Computed values

According to r2SCAN+rVV10, the initially clean (10$\bar{1}$0) surface of AlN after 3.2 N per nm² have each been replaced by 3 Br (0.93 nm² slab cell) (remark: a rebuilt layer, which a real surface needn't reach) has an initial mean Bader charge of surface Al later bonded to 1 added Br of 2.47 e, a q_Al from Bader analysis, averaged over surface Al with 1 bonded added Br, after modification of 2.47 e, a d$_{bb}$(Al–N), mean over intact back bonds, before modification, surface Al bonded to 1 added Br of 1.857 Å and a post-modification average Al–N back-bond distance (unbroken bonds) at surface Al sites with 1 added Br of 1.861 Å.

At the r2SCAN+rVV10 level, Si(110), with one H on each top Si atom, after adsorbing 2.4 HCl per nm² (1.25 nm² cell) (remark: a rebuilt layer, which a real surface needn't reach) shows an initial mean Bader charge on lifted surface Si with 2 bonds to added Cl of 0.67 e, an initial (pre-modification) average length of the surviving Si–Si back bonds of a lifted surface Si that gains 2 Cl from the added atoms of 2.344 Å and a mean interatomic distance r(Si–Si) in the intact back bonds once the surface is modified, for a lifted surface Si with 2 added Cl attached of 2.338 Å.